Calculated properties

rev-vdW-DF2//r2SCAN+rVV10 run on SiO2(101) (α-cristobalite) with a surface hydroxyl density of 4.9 nm⁻² in the form of single silanols, etch step (*NH)(*O)2SiF + HCl(g) → (*O)2SiClF···*NH2 (HCl adding across the Si-N back bond; NH in place of one of the site's O neighbours), 1.63 nm² cell (remark: r2SCAN+rVV10 missed its lab check on barriers) finished: activation barrier (from the adsorbed state) = 0.70 eV, transition-state energy (relative to the separated reactants) = 0.38 eV, reverse barrier = 0.09 eV
LAK on r2SCAN geometries run on a-InGaZnO4 (low density, 5.53 g/cc), O atom (bonded to 2 In and 2 Ga at 1.90 to 2.26 Å), defect-free, quenched sample 8 (remark: such values missed their lab check; a learned potential made the glass) finished: quadrupole coupling C_Q of ¹⁷O = 2.03 MHz